{"formula": "interstitial O near the monoclinic HfO2(001)/amorphous SiO2 interface", "case": "monoclinic HfO2 region, 0.1 Å from interface 1, coordination changing from 1 O at q = +2 to 2 Si at q = -2", "xc": "HISS", "remark": "one site in one model; a metastable level in HSE06; includes a wider rearrangement of the stack; the defect moves or rebonds away from this site; not converged with the cell's size; its depth differs with its charge; the same calculation in HSE06 missed its lab check", "trap level Et(+2/+1) above EV of monoclinic HfO2 [eV]": 3.19, "trap level Et(+1/0) above EV of monoclinic HfO2 [eV]": 1.88, "trap level Et(0/-1) above EV of monoclinic HfO2 [eV]": 2.47}